Computed values

formula	space group	system	method	remark	result
wurtzite GaN	P63mc	As on N's site next to Mn on Ga's site, in its lowest form at each charge	DD-r2SCAN	not checked against measurements	relaxation volume ΔV_rel of the 0 charge state 17.0 Å^3; rate of change of formation energy with (001) in-plane biaxial tensile strain at charge 0 -461 meV/%; strain coefficient of the formation energy for uniaxial stress along [100], tension positive, charge state q = 0 -155 meV/%
Mo3Si	Pm-3n, cubic	Cr3Si-type, (001)[110] shear, other stress components relaxed	DFT-r2SCAN	-	true (Cauchy) shear stress when sheared by 1.4% 1.67 GPa; true (Cauchy) shear stress when sheared by 3.5% 4.17 GPa; true (Cauchy) shear stress when sheared by 7% 8.28 GPa; true (Cauchy) shear stress when sheared by 10.5% 12.2 GPa; true (Cauchy) shear stress when sheared by 14% 15.7 GPa; true (Cauchy) shear stress when sheared by 17.5% 18.5 GPa
amorphous indium-gallium oxide (1:2 In:Ga)	-	In atom (bonded to 6 O at 2.14 to 2.23 Å), defect-free quenched configuration #5	DFT-r2SCAN	such values missed their lab check, which had only other elements; a learned potential made the glass	¹¹⁵In NQCC (C_Q) -142 MHz; quadrupolar asymmetry 0.13
InN:Se (P6₃mc) with [Se] = 8.9×10²⁰ cm⁻³ (2.78% of N sites)	-	periodically repeated neutral dopants, lattice constants fixed at the undoped r2SCAN values, no SOC	DFT-r2SCAN	not checked against measurements	relative band velocity at E_F (doped/undoped, with the dopant-array band-folding correction) 1; Fermi-surface spectral weight of the unfolded band 97 %; selenium admixture in the band at the Fermi energy 1.0 %; pre-doping band weight on the replaced atom at E_F 1.7 %
wurtzite ZnO	P63mc	S on O's site, charge +1, spin 1/2, about C1 symmetry, nucleus: Zn with 3 O at 1.95 to 1.96 Å and 1 S at 2.27 Å, 2.27 Å from the atom with the most spin	DFT-HSE06	this charge is never the stable one; not fully relaxed; probably depends on the cell's size; sensitive to the k-mesh; the isotropic part lacks core polarization	⁶⁷Zn isotropic hyperfine interaction A_iso -10.6 MHz; axial hyperfine parameter b(⁶⁷Zn) (where A∥ = a + 2b) -1.03 MHz
gas-phase oxidative addition of SiH4 at Ir(hfac)(CO)2 to form IrH(SiH3)(hfac)(CO)2	-	hfac: hexafluoroacetylacetonate	ωB97X-D3(BJ)	-	Ir Hirshfeld charge (product) 0.13 e
an extra Nb atom in hydrogenated amorphous silicon carbonitride (SiCN:H) with 39% H	-	charge +3, Fermi level at mid-gap, mean over cells' lowest sites	PBEsol on r2SCAN geometries	not checked against measurements; the glass is a bond-switching model; the glass settled further in some cells	solution energy with bulk niobium as the reference state 6.34 eV; solution energy relative to an isolated Nb atom -1.37 eV
4H-SiC	P63mc	Au on Si's site, 4H polytype, charge -1, spin 1, on the hexagonal site of Si, about Cs symmetry, nucleus: Si with 4 C at 1.81 to 1.90 Å, 3.06 Å from the atom with the most spin, mean of 3 alike	DFT-HSE06	the ground state is unsure; the isotropic part lacks core polarization	²⁹Si A-tensor principal component of least magnitude -6.51 MHz; median-magnitude eigenvalue of A(²⁹Si) -6.61 MHz; ²⁹Si A-tensor eigenvalue of greatest magnitude -8.53 MHz